First-principles data

Within r²SCAN, Ta₅NbSi₂ (space group #115) is found to have a formation energy of -0.32 eV atom⁻¹.
Within r²SCAN, Ti₂WC₂Si (space group #156) is found to have a formation energy of -0.61 eV atom⁻¹.